Simulation summary

Compound  Space group  System  Functional  ZPL (h⁺ capture at q = 0) [eV]  Reorganisation energy λ for hole capture by a centre of charge 0 [eV]  Average phonon energy ⟨ħω⟩ for hole trapping at a defect of charge 0 [meV]  Huang–Rhys factor S (lower bound, hole capture, q = 0)  Classical activation barrier to radiationless hole capture at a centre of charge 0 [eV]  PL peak position for radiative hole capture by the 0 charge state [eV]
KAgO  I4/mmm  F on O's site  r²SCAN with HSE06 band edges  1.92  0.78  29  26.3  0.43  1.15